Computed values

[HSE06-D3(BJ)//r²SCAN+rVV10] dimer-reconstructed Si(100)-(2×1) surface with each dimer atom capped by one H, etch step H2O2(g) → H2O (near the surface, with no covalent bond to it) + O (on the site's own Si and its neighbour Si), with the surface's Si-Si (the named bond) parted (the first reaction of H2O2 near the Si-Si dimer bond of (*Ge)(*Si)(*SiH)SiH; Ge in place of one of the site's Si neighbours), periodic surface cell, 1.18 nm² in area (remark: r2SCAN+rVV10 missed its lab check on barriers; another bond may react more easily): activation barrier (from the adsorbed state) = 1.11 eV, transition-state energy (relative to the separated reactants) = 0.91 eV, reverse barrier = 6.16 eV, overall barrier (largest rise from any state to a later one) = 1.11 eV
[HSE06-D3(BJ)//r²SCAN+rVV10] Cl-covered Si0.5Ge0.5(001)-2×1, strained to the lattice of Si (−2.0%), reaction H2(g) + Cl* → H* + HCl(g) (exchange with a surface group; the two bonds swap partners) at a surface Si atom, 2.36 nm² cell (remark: not checked against measurements; one random arrangement of the alloy): activation barrier (from the adsorbed state) = 1.96 eV, transition-state energy (relative to the separated reactants) = 1.90 eV, reverse barrier (from the adsorbed products) = 1.38 eV
[rev-vdW-DF2//r²SCAN+rVV10] silanol-terminated SiO2(101) in the α-cristobalite structure, αOH = 4.9 OH/nm² (single silanols only), reaction O-Hf(C5H5)(OH)2* + H2O → O-Hf(OH)3* + CpH (co-reactant's ligand exchange; following O-H* + HfCp(NMe2)3 → O-Hf(C5H5)(NMe2)2* + HNMe2 and then O-Hf(C5H5)(NMe2)2* + H2O → O-Hf(C5H5)(NMe2)(OH)* + HNMe2 and then O-Hf(C5H5)(NMe2)(OH)* + H2O → O-Hf(C5H5)(OH)2* + HNMe2; the grafted Hf is bonded to one O of the surface), slab model with a 1.63 nm² lateral cell (remark: r2SCAN+rVV10 missed its lab check on barriers; a higher saddle may lie on the way): activation barrier (from the adsorbed state) = 1.24 eV, transition-state energy (relative to the separated reactants) = 0.53 eV, reverse barrier (from the adsorbed products) = 0.59 eV